First-principles data

Task: estimate the HSE06 hybrid DFT result for an N atom (bonded to 3 Ga at 1.84 to 1.85 Å; 2.1 Å from the defect's centre; 6.1 Å into the GaN from the interface at the N face (000-1) of GaN) at a Ga vacancy (charge -3; 6.1 Å into the GaN from the interface at the Ga face (0001) of GaN) in a stack of GaN(0001) with an overlayer of Al2O3 (remark: one small model of the interface; the glass has partly ordered).
Answer: q_IAO(N) in the ground state -0.92 e